Computed values

Sc2Cs3Cl9 [R-3c] by r²SCAN+rVV10 → average net Bader charge per Cs atom 0.88 e, average net Bader charge per Sc atom 2.00 e, average net Bader charge per Cl atom -0.74 e